DFT results

crystal	space group	system	theory	remark	result
Cu	#225	atomic Cl_ads on the (111) face, unreconstructed (332) vicinal face with 11.7 Å terraces, close-packed B ledges (triangular microfacets) decorated with one chlorine atom per 7.6 Å, each attached to 2 Cu of the ledge's top edge	r2SCAN+rVV10 on rescaled PBEsol geometries	not checked against measurements	E − E(most stable terrace site) -0.27 eV
SiBCN (amorphous, 8 at% H, model formula Si$_{28}$B$_{24}$N$_{54}$C$_{8}$H$_{10}$)	-	one Ar atom, saddle point at one cell's bottleneck, ring of 8 Si + 3 B + 11 N, center 1.98 Å from the closest atom of the pristine glass, closest contact d(Ar–H) = 2.27 Å	r2SCAN+rVV10	the glass is a bond-switching model	QTAIM charge of Ar -0.03 e; largest shift in position of a host atom 0.52 Å; strain energy of the glass network 0.47 eV
Al(CH$_{3}$)$_{2}$BrCl* → Al(CH$_{3}$)BrCl* + CH$_{3}$* on Al-terminated γ-TiAl(110)	-	-	optB88-vdW//rev-vdW-DF2	the same calculation in rev-vdW-DF2 missed its lab check; a lower path, on which other bonds change too, may exist	transition-state energy relative to the adsorbed reactant 1.10 eV
the gas-phase reaction Al(acac)I2 → Al(CH3C(O)CHC(CH2)O)I + HI	-	acac: acetylacetonate	r2SCAN+rVV10//PBE0-D3(BJ)	not checked against measurements	reaction enthalpy at 298 K 287.2 kJ mol⁻¹
amorphous InGaZnO$_{4}$ with a low mass density of 5.24 g cm⁻³	-	In atom (with a share of the trapped electrons; neighbours O at 2.12, 2.20, 2.30 and 2.44 Å; nearest metal Zn at 2.60 Å; 1.69 Å from the defect) at an O vacancy (charge 0; the missing O was bonded to 1 In, 1 Ga and 1 Zn; nearest metals Zn at 1.7 Å, In at 1.7 Å, Ga at 2.8 Å, In at 3.1 Å and Ga at 3.3 Å)	r²SCAN	not checked against measurements; a learned potential made the glass; with the core hole its sign may differ	initial-state In 1s binding energy relative to the average for indium in the defect-free film 0.06 eV; ΔE$_{B}$(In 1s, initial state) with respect to the same site in the defect-free cell -0.02 eV
180° domain wall on (100) in polar orthorhombic (Pca21) Hf$_{0.5}$Zr$_{0.5}$O$_{2}$	-	with the tetragonal pattern kept and the polar layers shifted by half a cell, cations ordered in planes that alternate along a	r2SCAN+rVV10	-	d$_{mean}$(Zr) inside a domain 2.159 Å; d$_{mean}$(Hf) inside a domain 2.144 Å; mean Zr bond length at the domain wall 2.172 Å; mean Hf bond length at the domain wall 2.153 Å; average Zr bond length at the saddle point of domain-wall motion 2.169 Å; average Hf bond length at the saddle point of domain-wall motion 2.128 Å
the reaction cyclo[CCCH2CH2CCHCH2CH]* → cyclo[CCCH2CH2CCCH2CH]* + H* on Rh(211)	-	-	rev-vdW-DF2	-	TS C···H distance (bond cleavage) 1.57 Å; rigid-slab imaginary frequency at the first-order saddle point, given as a positive number 805 cm-1; Bader charge on the adsorbate in the transition state (net) -0.64 e; zero-point energy correction to the forward activation energy -0.15 eV
amorphous In-Ga-Zn-O (In:Ga:Zn = 4:2:3)	-	Ga atom (bonded to 4 O; 2.49 Å from the defect) at interstitial H (charge -1; as H on metal; nearest metals Zn at 1.6 Å, Zn at 2.0 Å, Ga at 2.5 Å, In at 3.2 Å and In at 3.2 Å)	r²SCAN	such values missed their lab check; a learned potential made the glass; usually not the lowest form at this charge	gallium-71 quadrupolar coupling C_Q -17.8 MHz; EFG asymmetry parameter η 0.86
Si$_{44}$N$_{62}$H$_{26}$ model of a-SiN:H with 20% hydrogen content	-	reaction Si-N + H2 → Si-H + H-N of one molecule with one Si-N bond, one bond selected for low E$_{TS}$, r = 1.75 Å, CN(attacked Si) = 4 N, CN(leaving N) = 3 Si, θ(Si–N–Si) = 116° and 133° relative to the bond	r2SCAN+rVV10	the glass is a bond-switching model; the attacked bond doesn't fully break	zero-point energy correction to the reaction energy (relative to the free gas and the empty glass) 0.30 eV
molybdenum impurity at the (11$\bar{2}$1)[1$\bar{1}$00] symmetric tilt boundary in hexagonal close-packed ruthenium	-	area per solute atom of 0.84 nm²	GGA-PBEsol	only its sign in r2SCAN was checked against measurements	change in ideal work of separation per segregant atom, Rice-Wang thermodynamic model, segregant at its most favourable site on either fracture surface (negative if embrittling) -0.14 eV
bare Al(111) following iodine adsorption, 10.9 × 10¹⁴ cm⁻² I added	-	reaction HI(g) → I(surface) + 1/2 H2(g), A = 0.83 nm² per surface cell	r2SCAN+rVV10	this method missed its lab check; a rebuilt layer, which a real surface needn't reach	average reaction energy from zero to this coverage -1.18 eV
diamond cubic Si	-	complex of an iron interstitial and zinc on a lattice site (Fe$_\text{i}$–Zn$_\text{Si}$), charge 0, spin 2, about Cs symmetry, nucleus: Fe with 1 Zn at 2.41 Å and 9 Si at 2.48 to 2.91 Å, part of the defect and with the most spin	DD-PBE0 on HSE06 geometries	-	site spin magnetisation (Voronoi-cell integration) 2.812 electrons
an extra H atom in amorphous Mo2C	-	in one cell, at the most stable site, with nearby atoms Mo 1.81, Mo 1.88, Mo 2.00 Å away, without zero-point energy	RPBE on rescaled r2SCAN geometries	not checked against measurements; a learned potential made the glass	solution energy E$_{sol}$ at the lowest-energy site (per atom, referenced to H$_{2}$ gas) 0.07 eV
ordered Ge$_{0.25}$Si$_{0.75}$	#115	potassium substituting for silicon (K$_\text{Si}$), ordered alloy, Wyckoff 2g, site coordination 2 Si + 2 Ge, d$_{avg}$ = 2.38 Å	DD-RSH-CAM	-	K–Si nearest-neighbour bond length for charge +1 2.94 Å; K off-site displacement, q = +1 1.06 Å; K–Si nearest-neighbour bond length for charge 0 3.00 Å; K off-site displacement, q = 0 1.14 Å; K–Ge nearest-neighbour bond length for charge -2 3.09 Å; K off-site displacement, q = -2 1.12 Å
freestanding (01$\bar{1}$2)-oriented α-Al$_{2}$O$_{3}$ (corundum structure, R$\bar{3}$c) film 8 cation layers thick	-	Miller indices referred to a 4.8 × 4.8 × 13.0 Å cell, 1 H$_{2}$O adsorbed per 24 Å² surface cell on each side	r2SCAN+rVV10	not checked against measurements	cation layer 1–2 spacing change vs. bulk (layer 1 at surface, avg. of both sides) 0.6 %; cation layer 2–3 spacing change vs. bulk (layer 1 at surface, avg. of both sides) 0.8 %; cation layer 3–4 spacing change vs. bulk (layer 1 at surface, avg. of both sides) -0.2 %; cation layer 4–5 spacing change vs. bulk (layer 1 at surface, avg. of both sides) 0.0 %
t-HfO$_{2}$ (110) slab in vacuum (P42/nmc, 8 cation layers)	-	hkl in the 3.6 × 3.6 × 5.2 Å cell setting, O → 2 F substitution at a coverage of 2 per 26 Å² on each surface	one-shot HSE06 on r2SCAN+rVV10 orbitals and geometries	not checked against measurements; it may have no barrier to the lower form; only metastable; the k-mesh can miss a band edge	bulk-referenced EA on the higher-vacuum-level side of the slab 2.55 eV; electron affinity (EA) based on the bulk conduction band edge, on the side where the vacuum level is lower 2.52 eV